{"compound": "InGaZnO4", "space_group": "No. 10", "system": "N_O–Zn_Ga, row-ordered Ga/Zn, q = +1, S = 1/2, O site coordinated by 2 Ga and 2 Zn (mean distance 1.99 Å), approximately Cs symmetry", "method": "r2SCAN on HSE06 geometries", "remark": "this charge is never the stable one", "spin population summed over all Ga atoms [electrons]": 0.00, "spin population summed over all In atoms [electrons]": 0.00, "spin population summed over all N atoms [electrons]": 0.52, "spin population summed over all O atoms [electrons]": 0.41, "spin population summed over all Zn atoms [electrons]": 0.07}